DFT results

| Formula | Symmetry | Theory | Formation energy [eV per atom] | observed |
|---|---|---|---|---|
| dicesium chromate | Pnma, No. 62 | rev-vdW-DF2 | -2.19 | formation enthalpy -1429 kJ/mol (orthorhombic) |
| stannite-type copper cobalt tin sulphide | - | r2SCAN | -0.47 | - |